Calculated properties

compound	symmetry	system	theory	DOS within ~0.4 eV of E$_{F}$ [states/eV per atom]
Ti2TaAl3	Cmmm	neutral Ti vacancy, 36-atom cell	r2SCAN	0.661